Computed values

[r²SCAN+U+rVV10] orthorhombic Br6 Mn1 Po1 [Fdd2, orthorhombic]: density = 4.83 g cm⁻³, E_compound − E_competing phases = -10 meV per atom